First-principles data

r²SCAN+rVV10, against HSE06's band edges predicts that a Cr-for-Ru substitution (CrRu) in RuO4 (P-43n) has a donor ionization energy of 1.53 eV, an E_A − E_V of 3.47 eV and a depth of the defect's deepest level from the nearer band edge of 1.53 eV. G0W0@r²SCAN (with r²SCAN's spin-orbit coupling added) predicts that alpha-HfW2O8 has a theoretical E_g,dir − E_g (G0W0+SOC) of 0.09 eV. r²SCAN+rVV10 predicts that CuSe3Br (Pmna) has a theoretical density of 5.08 g cm⁻³, an energy above the convex hull of competing phases of 13 meV per atom and a cohesive energy per atom of 2.92 eV atom⁻¹. In the lab, BaGe2P2 (P42mc) shows a density of 4.6 g/cm³ (single crystal, measured density). r²SCAN+rVV10 gives BaGe2P2 (P4_2mc) a theoretical density of 4.63 g cm⁻³, an energy above the convex hull of competing phases of -21 meV per atom and a cohesive energy per atom of 4.13 eV atom⁻¹. Experiment gives BeS (F-43m) a bulk modulus of 105 GPa. r²SCAN+rVV10 predicts that zinc-blende BeS (F-43m) has a bulk modulus B of 99 GPa. r²SCAN+rVV10 predicts that Al2SiTe (P-4m2) has an E_form of -0.2 eV atom⁻¹. a search for hops corrected in HSE06 (with a learned potential, which alone relaxed some or all structures) predicts that BaW2O6 (C2/m) has a copper interstitial migration energy along the most favorable pathway (HSE06) of 0.337 eV. DFT-r2SCAN predicts that Ruddlesden-Popper Sr2TiO4 has a relative area of the {001} form in the equilibrium morphology of 37.7 %. a fit to the RPA's screening (on r²SCAN's bands) predicts that ferroelectric LiTaO3 (R3c) has a range-separation parameter of the model dielectric function of 1.40 Å⁻¹. the study of adsorption in HSE06+D4 (starting from r²SCAN's structures) predicts that the (102) surface of tetragonal chalcocite (Cu2S) (remark: at this coverage) has a H adsorption energy (HSE06+D4) of 1.06 eV. DFT-HSE06 gives AgHC2O2 (P2_1/c) a theoretical energy gap of 2.8 eV. DFT-r2SCAN gives Lu7Y8CuO16(O2)8 (P1) a mean atomic volume of 12 Å³/atom. r²SCAN+rVV10 gives Mg2Sn2Sb3P (C2) an E_form of -0.2 eV atom⁻¹. a search for surface states (r²SCAN) predicts that spinel MgGa2O4 (Fd-3m) (remark: may differ on a face or cut of like energy) has a theoretical extension of empty surface states into the gap from the conduction band edge of 0.29 eV, a theoretical energy by which filled surface states extend into the bandgap of 0.35 eV and a theoretical total in-gap energy width of surface states of 0.64 eV. DFT-r2SCAN predicts that a Fe2Co4GaSi(01-18) slab (R-3m) has a work function Φ of 4.7 eV. DFT-r2SCAN gives the (101) surface of Ag3SnTe4 (I-42m) a surface energy γ of 0.3 J/m^2. r²SCAN+D3 gives BiSe2 (C2/m) (orbitals: Bi Se) a Bi p contribution to the monolayer conduction band minimum of 67 %, a Se s-orbital character of the CBM in the freestanding monolayer of 6 % and a Se p contribution to the monolayer conduction band minimum of 22 %. RPA, on RPBE's structures gives a D022 TaAl3(001) slab (I4/mmm) (sites: 2) a RPA adsorption energy of CO of -1.50 eV. DFT-r2SCAN predicts that La2MnSb4 (P-4m2) has a theoretical energy gap of 0.0 eV. r²SCAN+rVV10 predicts that BaPbSi2O6 (P2_1) has a theoretical energy gap of 3.9 eV. DFT-r2SCAN gives a N interstitial defect (N_{i}) in IrZn15 (P-6m2) a N binding energy (one added atom) of -1.44 eV, a volume change on inserting one N atom of 13.0 Å³ and a ΔM_tot of the cell on adding one N atom of 0.00 μ_B. r²SCAN+rVV10 gives an ordered Mg0.25Zn0.75O(010) slab (Pmn2_1) a semi-local DFT ionization potential (IP) of 6.47 eV and an electron affinity (semilocal DFT) of 4.55 eV. r²SCAN+rVV10 predicts that a Sc2NiIn2Sn4(130) slab (Cmmm) (spin-paired calculation) has a surface energy γ of 1.1 J/m^2. DFT-r2SCAN gives V2Ru3Ge2 (R3m) a mean atomic volume of 14 Å³/atom.